Computed values

According to PBE, tetragonal intermetallic TiAl8 (I4/mmm) has a magnetic moment per atom of 0.0 μB per atom.
According to r2SCAN+rVV10, monoclinic Sc3Zr2P4 (scandium zirconium phosphide) (C2/m) has a magnetic moment per atom of 0.0 μB per atom.
At the r2SCAN+rVV10 level, tetragonal CsCa2Cl5 (cesium calcium chloride) (I4/mcm) shows a magnetic moment per atom of 0.0 μB per atom.
At the r²SCAN level, rhombohedral intermetallic Li17Sr2 (R-3m) shows a magnetic moment per atom of 0.0 μB per atom.